First-principles data

formula, symmetry, functional, result
Pt5NiAu4, P4/mmm, DFT (PBEsol), cell volume per atom 15.3 Å3/atom
In5Ga2As2Sb5, R3m, PET-OMat-S (machine-learned potential), compression modulus 41 GPa